Calculated properties

According to rev-vdW-DF2, the band of the Si-O stretch of O bonded to Hf and Si (mixed with the symmetric Hf-O stretch of O bonded to Hf and Si; motion of the slab's own bonds; the higher in wavenumber of 2 such; one mode per cell) at the reacting site before the step (O)2HfCl2* + H2O → (O)2HfCl(OH)* + HCl (earlier: HfCl4 binds at O-H and loses Cl as HCl, then the grafted group loses Cl as HCl to another O-H) on amorphous SiO2 surface with 4.1 OH groups per nm² (simulation cell of 1.5 nm²) (remark: such values missed their lab check in r2SCAN+rVV10; one small patch, and a learned potential made the glass) has a band position (harmonic approximation) of 1086 cm⁻¹.